First-principles data

With PET-OMAD-S (machine-learned potential), we obtain for Zn<sub>2</sub>Hg<sub>3</sub>Se<sub>2</sub>Te<sub>3</sub> in R3m (uniaxial strain ∥ [11-20]: +1.2%) a strain energy E<sub>s</sub> of 0.445 meV per atom and a σ (uniaxial, tension positive) of 0.429 GPa. Calculations on breithauptite (NiSb) (ε<sub>biax</sub> = -0.75% in the (0001) plane) with PET-OMat-S (machine-learned potential) yield a strain energy E<sub>s</sub> of 0.751 meV per atom and a mean biaxial stress (tension positive) of -0.941 GPa. Calculations on NbHfSi<sub>2</sub>O<sub>8</sub> in P2 (uniaxial strain ∥ [100]: -2.4%) with PET-OMAD-S (machine-learned potential) yield a strain energy E<sub>s</sub> of 3.213 meV per atom and a σ (uniaxial, tension positive) of -4.027 GPa. Calculations on HfS<sub>3</sub> in P2<sub>1</sub>/m (uniaxial strain ∥ [001]: -3%) with PBE+D3(BJ) yield a strain energy E<sub>s</sub> of 3.504 meV per atom and a σ (uniaxial, tension positive) of -1.887 GPa. Calculations on CsCl-type PdMn (uniaxial strain ∥ [001]: -2%) with PET-OMat-S (machine-learned potential) yield a strain energy E<sub>s</sub> of -0.206 meV per atom and a σ (uniaxial, tension positive) of 0.072 GPa. Calculations on Cd<sub>2</sub>MgTe<sub>3</sub> in P3m1 (uniaxial strain ∥ [11-20]: +1.2%) with MACE-MPA-0 (machine-learned potential) yield a strain energy E<sub>s</sub> of 0.524 meV per atom and a σ (uniaxial, tension positive) of 0.386 GPa. Calculations on ZrS<sub>2</sub> in P-3m1 ((0001) plane strained biaxially by -1.5%, remaining dimensions unchanged) with PET-OMat-S+D3(BJ) (machine-learned potential) yield a strain energy E<sub>s</sub> of 4.602 meV per atom and a mean biaxial stress (tension positive) of -2.367 GPa. With MACE-MPA-0 (machine-learned potential), we obtain for B6N5P in Cm (-1% biaxial strain in the (010) plane) a strain energy E<sub>s</sub> of 2.896 meV per atom and a mean biaxial stress (tension positive) of -6.749 GPa. Calculations on WZn<sub>6</sub>TeN<sub>8</sub> in Pm (uniaxial strain ∥ [001]: -1.2%) with GGA-PBE yield a strain energy E<sub>s</sub> of 1.002 meV per atom and a σ (uniaxial, tension positive) of -2.064 GPa. Calculations on Al<sub>2</sub>InP<sub>3</sub> in P3m1 (uniaxial strain ∥ [1-100]: +2%) with GFN1-xTB (tight binding) yield a strain energy E<sub>s</sub> of 2.377 meV per atom and a σ (uniaxial, tension positive) of 1.670 GPa. Calculations on Si<sub>5</sub>C<sub>4</sub>Ge in Cm (ε<sub>biax</sub> = +0.8% in the (001) plane) with GGA-PBEsol (remark: doubtful) yield a strain energy E<sub>s</sub> of 1.227 meV per atom. Calculations on Ru<sub>3</sub>LaSi<sub>2</sub> in P6/mmm (uniaxial strain ∥ [0001]: -1.5%) with GGA-PBE (remark: doubtful) yield a strain energy E<sub>s</sub> of 0.796 meV per atom. With EAM (force field), we obtain for η2-CuAl (ε<sub>biax</sub> = +2.4% in the (100) plane) a strain energy E<sub>s</sub> of 9.870 meV per atom and a mean biaxial stress (tension positive) of 4.488 GPa. With MACE-MPA-0 (machine-learned potential), we obtain for Al<sub>2</sub>Ga<sub>3</sub>InN<sub>6</sub> in P-4m2 (ε<sub>biax</sub> = +3% in the (001) plane) a strain energy E<sub>s</sub> of 13.37 meV per atom and a mean biaxial stress (tension positive) of 5.805 GPa. Calculations on HgCdS<sub>2</sub> in R3m (uniaxial strain ∥ [11-20]: -0.5%) with PET-MAD-S 1.6 (machine-learned potential) yield a strain energy E<sub>s</sub> of 0.070 meV per atom and a σ (uniaxial, tension positive) of -0.183 GPa. Calculations on SnSi<sub>2</sub> in P3m1 ((0001) plane strained biaxially by -3.6%, remaining dimensions unchanged) with GFN1-xTB (tight binding) yield a strain energy E<sub>s</sub> of 30.47 meV per atom and a mean biaxial stress (tension positive) of -5.578 GPa.